Simulation summary

amorphous SiO2 bearing 4.1 OH groups per square nanometer, C atom (in C8H20HfO4; bonded to 3 H and C; C-C 1.52 Å; one of 3 alike) of reacted Hf(OEt)4 (split into C6H15HfO3 (on O) and C2H5O (on Si)), areal coverage of 0.34 per square nanometer by PBEsol ΔSCF on r2SCAN+rVV10 geometries (remark: not checked against measurements; one small patch, and a learned potential made the glass; the surface is metastable, as it has a lower form; other products may be lower) -> core-level C 1s binding-energy shift (relative to C bonded to 3 H and C in gaseous Hf(OEt)4) -0.70 eV
Ru(0001) surface with a 1/4 ML p(2×2) oxygen adlayer in hcp hollow sites, C atom (in C7H9Ru; bonded to 3 H and C) of the adsorbed product of the step Ru(EtCp)2 → Ru(EtCp)* + EtCp*, areal coverage of 0.99 per square nanometer by PBEsol ΔSCF on r2SCAN+rVV10 geometries (remark: not checked against measurements; the product may have lower forms) -> core-level C 1s binding-energy shift (relative to C bonded to 3 H and C in gaseous Ru(EtCp)2, after adding the adsorbate-free surface's work function) -0.18 eV
(110) surface of molybdenum with a 2×1 superstructure of oxygen in threefold hollows at half-monolayer coverage, C atom (bonded to 2 H, C and Zn, and to Mo of the surface) of intact adsorbed ZnEt2, areal coverage of 0.89 per square nanometer by r2SCAN ΔSCF on r2SCAN+rVV10 geometries (remark: not checked against measurements; at best metastable, as a reacted form is lower) -> core-level C 1s binding-energy shift (relative to C bonded to 2 H, C and Zn in gaseous ZnEt2, after adding the adsorbate-free surface's work function) -1.07 eV, initial-state part of the C 1s shift (relative to C bonded to 2 H, C and Zn in gaseous ZnEt2, after adding the adsorbate-free surface's work function) 1.98 eV, final-state (screening) part of the C 1s shift (relative to C bonded to 2 H, C and Zn in gaseous ZnEt2, after adding the adsorbate-free surface's work function) -3.05 eV
hydroxylated monoclinic HfO2(-111), with 2.3 terminal OH and 2.3 bridging OH per nm², C atom (bonded to 3 H and C) of intact adsorbed Si(nPr)Cl3, coverage 0.76 per nm² by HSE06 ΔSCF on r2SCAN+rVV10 geometries (remark: not checked against measurements; at best metastable, as a reacted form is lower) -> core-level C 1s binding-energy shift (relative to C bonded to 3 H and C in gaseous Si(nPr)Cl3) -0.85 eV
amorphous Al2O3 with 7.2 OH per nm², C atom (bonded to 3 H and N; C-N 1.48 Å; one of 7 alike) of intact adsorbed Mo(NMe2)4, coverage 0.90 per nm² by HSE06 ΔSCF on r2SCAN+rVV10 geometries (remark: not checked against measurements; one small patch, and a learned potential made the glass; the surface is metastable, as it has a lower form; at best metastable, as a reacted form is lower) -> core-level C 1s binding-energy shift (relative to C bonded to 3 H and N in gaseous Mo(NMe2)4) 0.14 eV
Si (silicon), F–C defect pair (F_i–C_Si), charge -1, atom: C with 4 Si at 1.97 to 2.07 Å and 1 F at 2.46 Å, part of the defect by r2SCAN ΔSCF (remark: such values missed their lab check; one k-point can split like atoms by about 0.3 eV) -> core-level C 1s binding-energy shift (relative to C on Si's site at charge 0) -0.72 eV, initial-state part of the C 1s shift (relative to C on Si's site at charge 0) -0.75 eV, final-state (screening) part of the C 1s shift (relative to C on Si's site at charge 0) 0.03 eV